Simulation summary

HSE06 gives Cu2GaBTe2Se2 (space group C2) a crystallographic density D_x of 5.839 g cm⁻³, a mean nearest-neighbour distance of 2.283 Å, a unit-cell edge length a of 8.061 Å, a cell parameter along the b axis of 10.85 Å, a c-axis lattice parameter of 5.647 Å and a conventional unit cell angle β of 134.4 °.

TPSS predicts that ordered Cd0.75Hg0.25Te (space group P-43m) (remark: doubtful: it includes the strain energy of another functional's geometry) has an energy of mixing ΔE_mix (reference states: CdTe and HgTe, both in space group F-43m) of 3.306 meV atom⁻¹.

MS-PBEl gives YAuO2 (space group P6_3/mmc) a formation energy from the elements of -2.22 eV/atom.

PBEsol predicts that TiMnGa (space group I4mm) (on the lattice of VMnGa) has a lowest zone-centre optic mode frequency (negative when imaginary) of 230.3 cm-1.

PBEsol gives Cd3Zn3S2Se4 (space group Cm) (remark: doubtful) a total (electronic + ionic) dielectric constant of 10.2.

r2SCAN gives Ni3GaSi2 (space group P6/mmm) an ab-plane electron-phonon resistivity at room temperature of 23.05 μΩ·cm, a phonon-induced electrical resistivity in the c direction at room temperature of 6.073 μΩ·cm, a λ_e-ph of 0.274 and a 300 K electron mean free path of 11.39 nm.

PBEsol predicts that Pd5PtAg2 (space group Immm) has a volume of 15.0 Å³/atom.

MS1 predicts that MnF3 (space group Pm-3m) has a N(E) within ~0.2 eV of E_F of 0.134 states/eV per atom, a spin polarization ratio near the Fermi energy of 100 % and a maximum local spin moment of 3.807 μB. Experiment gives MnF3 (monoclinic, C2/c) an ordered moment of 4 μB (for Mn, 4.2 K).

HSE12 predicts that ordered Mg0.25Cd0.25Zn0.5 (space group I4/mmm) has a N(E) within ~0.2 eV of E_F of 0.254 states/eV per atom.

DD-r2SCANH gives GaO (space group Immm) a calculated bandgap of 3.75 eV.

rVV10 predicts that YAlSe3 (space group R3m) (at the lattice parameters of BiAlSe3) (remark: without LO-TO splitting) has a highest optical phonon frequency at Γ of 304 cm-1.

HSE06 predicts that Mg2BN2Br (space group C2/c) has a calculated bandgap of 4.61 eV.

PET-OMat-S (machine-learned potential) predicts that Cd3Al3Bi3SeS2 (space group Cm) has a formation energy from the elements of -0.31 eV/atom.

r2SCAN+rVV10 predicts that L12 Mn3Ge has a formation energy from the elements of -0.12 eV/atom.

HSE06 predicts that ZrAlGa2 (space group P4/mmm) has a lowest zone-centre optic mode frequency (negative when imaginary) of 121.9 cm-1.

HSE06 gives Mg2Cu3S4Te (space group R3m) (-3% uniaxial strain along [0001]) a volume of 20.9 Å³/atom.

MACE-MPA-0 (machine-learned potential) predicts that Cd3Sn2Se2Te3 (space group R3m) (on the lattice of Pb3Sn2Se2Te3) has a lowest zone-centre optic mode frequency (negative when imaginary) of -29.15 cm-1.

PBEsol gives AlBNP (space group Pmm2) a formation energy from the elements of -0.41 eV/atom.

mBEEF predicts that TaB2F8 (space group C2/m) (remark: doubtful: a missing or small moment may come from starting with too little spin, or none) has a N(E) within ~0.4 eV of E_F of 0.397 states/eV per atom.

PBEsol gives B2 VRu a formation energy from the elements of -0.22 eV/atom.

r2SCAN predicts that Cu3Ge (space group I4/mmm) has a N(E) within ~0.2 eV of E_F of 0.245 states/eV per atom, a Fermi-surface average of v_F of 8.948 10⁵ m/s, an orientationally averaged unscreened plasma frequency of 7.263 eV, a ħω_p,ab of 7.610 eV, a bare c-axis plasma frequency ω_p,c of 6.514 eV and a bulk resistivity × MFP, directional mean of 9.280 10⁻¹⁶ Ω m².

optB86b-vdW predicts that Al2Ga2SnAs2Se (space group C2) (remark: doubtful: it includes the strain energy of another functional's geometry) has an energy of mixing ΔE_mix (reference states: Ga4SnAs2Se and Al4SnAs2Se, both in space group I-42m) of -0.923 meV atom⁻¹.

r2SCAN0 gives HfSiO4 (space group I41/amd) (-2% biaxial strain in the (110) plane) a calculated bandgap of 8.51 eV. When unstrained HfSiO4 (amorphous) is measured, the band gap is 6.0 eV.

PBEsol predicts that SrAg2GaGe (space group I4mm) has a volume of 20.9 Å³/atom.

PBEsol predicts that YWN3 (space group R3c) (at 5 GPa) has a total (electronic + ionic) dielectric constant of 78.6.

PBEsol gives V4Ni (space group C2/m) a lowest zone-centre optic mode frequency (negative when imaginary) of 130.6 cm-1.

rev-vdW-DF2 predicts that ordered Cd0.25Hg0.25Zn0.5S (space group R3m) (remark: doubtful: it includes the strain energy of another functional's geometry) has a formation energy from the elements of -0.63 eV/atom.

PBEsol gives ZrPt3Si2 (space group P6/mmm) (at the lattice parameters of ZrCo3Si2) (remark: without LO-TO splitting) a highest optical phonon frequency at Γ of 674 cm-1.

HSE06 gives RbBaAgVSe4 (space group I-4) a volume of 30.6 Å³/atom.

HSE06 gives Zn2BC2 (space group I4/mmm) a formation energy from the elements of 0.72 eV/atom.

LDA gives V3Pd2 (space group I4/mmm) a calculated bandgap of 0.00 eV.

r2SCAN gives InAl2P2Sb (space group P3m1) a N(E) within ~0.2 eV of E_F of 0.063 states/eV per atom.